First-principles data

the Re + Tl system (two neutral atoms in free space) (lowest state identified, atoms colliding head-on, vs. initial relative kinetic energy) was studied in scalar-relativistic MP2 (remark: not checked against measurements; lacks spin-orbit coupling, which matters here; less sure, as one determinant describes the pair poorly), where its distance of closest approach (at 1 eV) equals 2.308 Å and its distance of closest approach (at 3 eV) equals 2.120 Å.

an isolated pair of neutral Lu and Ta atoms (lowest electronic state found, head-on collision, by centre-of-mass energy) was studied in scalar-relativistic ωB97M-V (remark: not checked against measurements), where its distance of closest approach (at 300 eV) equals 0.969 Å, its distance of closest approach (at 1000 eV) equals 0.748 Å and its distance of closest approach (at 3000 eV) equals 0.571 Å.

the Ta + Pb system (two neutral atoms in free space) (lowest state identified, atoms colliding head-on, vs. initial relative kinetic energy) was studied in scalar-relativistic Hartree-Fock (remark: not checked against measurements), where its distance of closest approach (at 300 eV) equals 1.033 Å, its distance of closest approach (at 1000 eV) equals 0.783 Å and its distance of closest approach (at 3000 eV) equals 0.590 Å.

the La + Re system (two neutral atoms in free space) (lowest state identified, atoms colliding head-on, vs. initial relative kinetic energy) was studied in scalar-relativistic CCSD(T) (remark: not checked against measurements; lacks spin-orbit coupling, which matters here), where its distance of closest approach (at 1 eV) equals 1.861 Å, its distance of closest approach (at 3 eV) equals 1.795 Å, its distance of closest approach (at 10 eV) equals 1.657 Å, its distance of closest approach (at 30 eV) equals 1.478 Å and its distance of closest approach (at 100 eV) equals 1.241 Å.